When CuIrRuNb (Pmmm, no. 47) (+2.4% isotropic strain within the (001) plane) is calculated with PET-OMAD-S (machine-learned potential), the V/N is 14.3 Å³/atom.
When K4NiPdSe4 (C2/m) is calculated with r2SCAN50, the calculated minimum direct band gap is 4.866 eV.